Relaxed structures from a DFT study of Al on Ga's site next to Mn on Ga's site in GaN (P63mc)

They can include metastable forms, forms that only their symmetry keeps from distorting, and reference structures, such as a clean host or a free molecule. Many lattices were held, and may come from another functional. Learned potentials proposed many of the starting structures, and made any amorphous part.

A supercell with the defect (1 Al, 76 Ga, 1 Mn and 78 N atoms, net moment 4 μB), relaxed in HSE06:
156
Lattice="11.1438 -2.7574 5.1846 -1.592 -8.2721 10.3692 6.3679 -5.5148 -10.3692" pbc="T T T"
N 7.961 -6.434 -8.419
Ga 6.369 -7.353 -7.78
N 6.372 -7.356 -5.825
N 9.554 -7.352 -5.824
N 12.735 -7.354 -5.823
N 4.786 -4.613 -5.824
Ga 6.367 -9.191 -5.185
Ga 4.78 -6.445 -5.184
Ga 7.962 -6.434 -5.187
Ga 11.145 -6.432 -5.184
N 6.367 -9.19 -3.229
N 9.557 -9.183 -3.232
N 12.734 -9.188 -3.235
N 15.922 -9.195 -3.239
N 4.776 -6.439 -3.228
N 7.961 -6.434 -3.233
N 11.145 -6.395 -3.228
N 3.192 -3.686 -3.223
N 6.375 -3.68 -3.23
Ga 4.773 -10.103 -2.587
Ga 7.965 -10.099 -2.591
Ga 11.145 -10.11 -2.595
Ga 14.327 -10.108 -2.596
Ga 6.37 -7.353 -2.591
Ga 15.92 -7.358 -2.593
Ga 9.559 -7.343 -2.596
Ga 12.729 -7.349 -2.598
Ga 4.785 -4.603 -2.588
Ga 7.972 -4.595 -2.596
N 11.111 -4.616 -0.744
N 6.368 -12.864 -0.641
N 4.771 -10.107 -0.632
N 7.958 -10.108 -0.636
N 11.141 -10.113 -0.64
N 14.325 -10.106 -0.641
N 3.18 -7.354 -0.631
N 6.367 -7.353 -0.637
N 9.55 -7.358 -0.642
N 12.735 -7.363 -0.643
N 4.777 -4.599 -0.634
N 7.956 -4.594 -0.642
N 3.187 -1.842 -0.637
Ga 4.775 -11.948 -0.001
Ga 7.961 -11.946 0
Ga 11.142 -11.949 -0.001
Ga 14.319 -11.94 0.001
Ga 6.367 -9.19 0.002
Ga 9.552 -9.191 -0.001
Ga 12.73 -9.194 -0.001
Ga 14.335 -6.471 0.009
Ga 4.774 -6.437 0.003
Ga 7.962 -6.433 -0.006
Ga 11.146 -6.423 -0.031
Ga 3.184 -3.68 0
Ga 6.369 -3.678 0
Ga 1.598 -0.916 -0.005
N 7.96 -6.434 1.95
N 11.152 -6.424 1.934
N 9.567 -3.675 1.933
N 9.552 -14.707 1.954
N 4.775 -11.95 1.954
N 7.96 -11.947 1.954
N 11.143 -11.949 1.954
N 14.323 -11.946 1.957
N 3.166 -9.199 1.968
N 6.363 -9.192 1.957
N 9.553 -9.189 1.955
N 12.733 -9.192 1.955
N 1.579 -6.443 1.964
N 4.769 -6.439 1.958
N 3.182 -3.681 1.954
N 6.37 -3.678 1.954
Ga 6.369 -12.867 2.591
Ga 9.551 -12.868 2.591
Ga 12.733 -12.867 2.596
Ga 4.769 -10.112 2.595
Ga 7.959 -10.108 2.592
Ga 11.142 -10.112 2.595
Ga 14.325 -10.11 2.597
Ga 3.175 -7.357 2.6
Ga 6.367 -7.353 2.591
Ga 12.736 -7.354 2.589
Ga 9.558 -7.346 2.581
Ga 1.588 -4.599 2.593
Ga 4.776 -4.599 2.591
Ga 7.97 -4.594 2.581
Ga 11.16 -4.588 2.565
Ga 3.184 -1.84 2.59
Ga 6.368 -1.839 2.592
N 14.328 -15.625 4.542
N 6.371 -12.868 4.546
N 9.553 -12.867 4.543
N 4.776 -10.113 4.548
N 7.96 -10.11 4.546
N 6.366 -7.353 4.545
N 12.734 -7.356 4.546
N 9.554 -7.348 4.538
N 1.593 -4.592 4.547
N 4.775 -4.599 4.545
N 7.964 -4.594 4.537
N 11.155 -4.59 4.524
N 12.731 -12.868 4.553
N 1.605 -10.163 4.576
N 11.142 -10.114 4.552
N 3.172 -7.36 4.553
Ga 12.736 -14.709 5.184
Ga 4.778 -11.953 5.184
Ga 11.139 -11.95 5.197
Ga 7.962 -11.948 5.185
Ga 14.321 -11.95 5.193
Ga 3.182 -9.2 5.195
Ga 6.368 -9.192 5.183
Ga 9.551 -9.187 5.181
Ga 12.731 -9.193 5.191
Ga 1.582 -6.429 5.192
Ga 4.771 -6.438 5.184
Ga 7.96 -6.432 5.178
Ga 11.146 -6.43 5.177
Ga 3.186 -3.675 5.183
Ga 6.37 -3.679 5.179
Ga 9.557 -3.677 5.175
N 12.736 -14.712 7.139
N 7.993 -11.966 7.141
N 3.198 -9.191 7.145
N 6.373 -9.195 7.137
N 9.547 -9.186 7.135
N 1.601 -6.421 7.143
N 4.778 -6.434 7.138
N 7.958 -6.431 7.133
N 11.144 -6.432 7.132
N 11.101 -11.971 7.162
Al 9.538 -12.875 7.751
Ga 12.715 -12.88 7.788
Ga 1.617 -10.118 7.778
Ga 4.786 -10.114 7.778
Ga 7.964 -10.117 7.771
Ga 11.123 -10.116 7.788
Ga 3.187 -7.351 7.778
Ga 6.37 -7.354 7.774
Ga 0.009 -7.33 7.774
Ga 9.549 -7.348 7.775
N 4.775 -10.112 9.732
N 7.953 -10.103 9.726
N 3.182 -7.354 9.732
N 6.365 -7.352 9.73
N 9.541 -7.333 9.729
N 11.108 -10.065 9.751
Ga 7.972 -11.951 10.337
Mn 11.148 -11.951 10.356
Ga 3.186 -9.192 10.37
Ga 6.364 -9.191 10.368
Ga 9.529 -9.166 10.374
N 11.199 -11.922 12.309
N 6.367 -9.191 12.324
N 9.55 -9.182 12.328
Ga 7.962 -10.11 12.955
